{"formula": "amorphous indium gallium oxide with an atomic In:Ga ratio of 3:1", "case": "O atom (bonded to 3 In and 1 Ga; 2.39 Å from the defect) at an O vacancy (charge +2; the missing O was bonded to 2 In and 2 Ga; nearest metals Ga at 2.2 Å, Ga at 2.3 Å, In at 2.3 Å, In at 2.4 Å and Ga at 3.6 Å)", "xc": "DFT-r2SCAN", "remark": "such values missed their lab check; a learned potential made the glass", "quadrupole coupling C_Q of ¹⁷O [MHz]": 4.10, "field-gradient asymmetry η": 0.42}